tin carbide Sn7C (P-43m, No. 215)
functional: r2SCAN
formation energy: 0.4 eV/atom

Nb6FeSn2 (P31m), As substituting for Sn, 1 in 6
functional: PBEsol
substitution energy E_sub: -1.4 eV

NaIBr2 (P6_3/mmc, No. 194)
functional: r2SCANh
calculated widest gap in the density of states around EF: 2.080 eV
calculated highest occupied to lowest unoccupied eigenvalue gap: 2.080 eV

Sn2SiGeTe6 (P31m)
functional: rMS-RPBEl
electronic DOS in a window of about ±0.4 eV centered on the Fermi energy: 0.338 states/eV per atom

Zr-Ru-Fe-Sn compound ZrRuFeSn (F-43m, No. 216)
functional: PBEsol
formation energy: -0.4 eV/atom

lanthanum zinc germanide LaZnGe (Cmcm, No. 63)
functional: r2SCAN
a-axis lattice constant: 4.257 Å
b: 7.375 Å
cell parameter along the c axis: 8.843 Å
ρ: 6.625 g/cm³
average nearest-neighbor distance: 2.741 Å
avg. distance from Ge to its 3 NNs: 2.458 Å

Ag-Al compound Ag5Al (P-62m, No. 189), (10-10)-oriented surface, slab thickness = 8.6 Å
functional: HSEsol
remark: doubtful: it includes the strain energy of another functional's geometry
surface energy σ: 1.1 J/m²

Zn2Sn2NAs3 (C2), P substituting for As (site 1 of 2), 1 in 12
functional: HSE12
calculated widest gap in the density of states around EF: 0.647 eV
calculated highest occupied to lowest unoccupied eigenvalue gap: 0.647 eV

Sc-Ni-Cu compound ScNi4Cu (F-43m, No. 216), neutral scandium antisite on the copper site (Sc_Cu), relative to the pure elements, supercell of 24 atoms
functional: HSE06
remark: doubtful: it includes the strain energy of another functional's geometry
E_form: -1.5 eV

Sc-Nb-Pt compound Sc2NbPt9 (P4/mmm, No. 123)
functional: rev-vdW-DF2
electronic DOS in a window of about ±0.4 eV centered on the Fermi energy: 0.409 states/eV per atom

Mg-Ag-Zn compound Mg3Ag3Zn2 (Immm, No. 71)
functional: HSEsol
calculated energy band gap: 0.0 eV

WAlO4 (Cmmm), (010) surface, 13.3 Å film
functional: r2SCAN+rVV10
electronic DOS in a window of about ±0.2 eV centered on the Fermi energy: 0.307 states/eV per atom

magnesium rhodium silicide MgRh2Si (Cmcm, No. 63), (001)-oriented surface, slab thickness = 10.5 Å
functional: r2SCAN+rVV10
calculated energy band gap: 0.0 eV

lanthanum copper phosphide La2Cu2P3 (P-1, No. 2), neutral missing lanthanum atom (v_La) (10-fold site), relative to the pure elements, supercell of 28 atoms
functional: MS1
remark: doubtful: it includes the strain energy of another functional's geometry
E_form: 5.0 eV

Pd-Al-In compound Pd6AlIn (Fm-3m, No. 225)
functional: PBEsol
incompressibility: 182 GPa

sodium silver indium chloride NaAg2InCl6 (R3, No. 146), indium-site cadmium (Cd_In), doped with 25% cadmium
functional: MS1
remark: doubtful
net magnetic moment of the simulation cell (spin only): 0.995 μ_B

CuBSSe (I2_12_12_1, No. 24), neutral missing copper atom (v_Cu), 32-atom host supercell
functional: r2SCAN
average outward displacement of the defect's nearest neighbors: -0.090 Å
largest displacement of a host atom: 0.131 Å

Ba2CN2BrI (Cm, No. 8), neutral missing iodine atom (v_I), 28-atom host supercell
functional: r2SCAN
net magnetic moment of the simulation cell (spin only): 1.002 μ_B
maximum site-projected spin moment: 0.020 μ_B

Sc3Sb2S (P-3m1)
functional: SevenNet-l3i5 (machine-learned potential)
incompressibility: 76 GPa

Ta-Cd-Rh compound Ta4CdRh11 (Ama2, No. 40), well-separated dopants
functional: PBEsol
electronic DOS in a window of about ±0.4 eV centered on the Fermi energy: 0.573 states/eV per atom

Ag2Al2S3Te (C2, No. 5)
functional: r2SCAN
ρ: 4.401 g/cm³
average nearest-neighbor distance: 2.380 Å
a-axis lattice constant: 12.03 Å
b: 5.789 Å
cell parameter along the c axis: 6.025 Å
lattice parameter β (conventional cell): 117.4 deg

Au-Cu compound Au7Cu2 (P-31m, No. 162), gold-site platinum (Pt_Au) (next to 6 Au and 6 Cu), 1/21 substitution
functional: PBEsol
remark: doubtful
electronic DOS in a window of about ±0.4 eV centered on the Fermi energy: 0.258 states/eV per atom

ZrSn3S7Se (Pm, No. 6), 2D form, 1-layer slab
functional: rVV10
formation energy: -0.6 eV/atom

Mg3TiTa3N8 (R-3m)
functional: r2SCAN
electronic DOS in a window of about ±0.4 eV centered on the Fermi energy: 0.168 states/eV per atom

Mg-Ni-In compound Mg3Ni2In2 (R-3m, No. 166), (11-20)-oriented surface, slab thickness = 11.2 Å
functional: BEEF-vdW
electronic DOS in a window of about ±0.2 eV centered on the Fermi energy: 0.452 states/eV per atom

thorium gold silicide ThAu2Si2 (I4/mmm, No. 139), (100)-oriented surface, slab thickness = 8.6 Å
functional: MS0
remark: doubtful: it includes the strain energy of another functional's geometry
surface energy σ: 1.3 J/m²

potassium iridium sulfide KIrS2 (R-3m, No. 166), (11-20)-oriented surface, slab thickness = 9.3 Å
functional: r2SCAN+D3(BJ)
electron affinity χ: 3.1 eV

Mg-Ag-In compound MgAg2In (Fm-3m, No. 225)
functional: r2SCAN
electronic DOS in a window of about ±0.2 eV centered on the Fermi energy: 0.198 states/eV per atom
mean magnitude of the group velocity on the Fermi surface: 14.64 10⁵ m/s

Ca4Mg3H14 (P-62m), neutral Ca-on-Mg antisite, 63-atom cell
functional: r2SCAN
calculated widest gap in the density of states around EF: 3.428 eV
calculated highest occupied to lowest unoccupied eigenvalue gap: 3.428 eV

In3S4 (I41/amd), Ga substituting for In (6-fold site), 1 in 12
functional: SCAN+rVV10
electronic DOS in a window of about ±0.4 eV centered on the Fermi energy: 0.302 states/eV per atom

barium magnesium silicide BaMg2Si2 (I4/mmm, No. 139), magnesium-site aluminum (Al_Mg), 1/10 substitution
functional: OFR2
remark: doubtful: it includes the strain energy of another functional's geometry
substitution energy E_sub: 0.3 eV

Zn2YIn3Ge2N8 (C2, No. 5)
functional: TPSSh
median energy of optical excitations: 6.625 eV